DFT results

When BaPd3In [Imma] is calculated with DFT (r2SCAN), the mean Bader charge (Ba) is 1.32 e, the mean Bader charge (Pd) is -0.57 e and the mean Bader charge (In) is 0.38 e.
We ran r2SCAN+U on MoO₂Te [P1̄] and found that its mean Bader charge (Mo) is 1.94 e, its mean Bader charge (O) is -1.27 e and its mean Bader charge (Te) is 0.60 e.
When CaMnZnH₆ [P6₃/mmc] is calculated with DFT (r2SCAN), the mean Bader charge (Ca) is 1.53 e, the mean Bader charge (Mn) is 0.59 e, the mean Bader charge (Zn) is 0.73 e and the mean Bader charge (H) is -0.47 e.
We ran DFT (r2SCAN) on Sc₃Hf [Imm2] and found that its mean Bader charge (Sc) is 0.90 e and its mean Bader charge (Hf) is -2.70 e.
We ran DFT (r2SCAN) on BaAuGe₂ [Cmcm] and found that its mean Bader charge (Ba) is 1.34 e, its mean Bader charge (Au) is -0.78 e and its mean Bader charge (Ge) is -0.28 e.
We ran DFT (r2SCAN) on LuCrO₄Cl [C2/m] and found that its mean Bader charge (Lu) is 2.27 e, its mean Bader charge (Cr) is 2.23 e, its mean Bader charge (Cl) is -0.70 e and its mean Bader charge (O) is -0.95 e.
When Tl₂UF₆ [Immm] is calculated with r2SCAN+U, the mean Bader charge (Tl) is 0.90 e, the mean Bader charge (U) is 2.88 e and the mean Bader charge (F) is -0.78 e.
We ran DFT (r2SCAN) on Rh₄Si₃Sb [Pm] and found that its mean Bader charge (Rh) is -0.73 e, its mean Bader charge (Si) is 0.78 e and its mean Bader charge (Sb) is 0.56 e.